Calculated properties

Formula, System, Functional, Remark, Result
bare (110) face of tungsten, "WCl5 adsorbed on a full inhibitor layer of butanethiol (bound by BuSH → C4H9* + S* + ½ H2; 2.7 per nm²), less one molecule per cell,, in-plane cell area 1.48 nm², pressure of the gas 10 Pa", transition-state theory on r2SCAN+rVV10, not checked against measurements; with estimated vibrations, "log10 of the equilibrium fractional coverage by the intact molecule, ignoring reactions (400 °C) 0.0"
interfacial Si dangling bond (O₂Si back-bonds) at the Si(110)/SiO2 interface, "1.4 Å into the amorphous SiO2 from interface 1, total charge 0, reaction: Si• + HF → Si-F + H", DFT-HSE06, "one path at one site in one model; the released atom ends up bonded, not free; not checked against measurements", energy of the initial state relative to the neutral dangling bond alone and HF in the gas 0.01 eV; energy of the final state relative to the neutral dangling bond alone and HF in the gas -1.10 eV; reaction energy from separated reactants to separated products -0.58 eV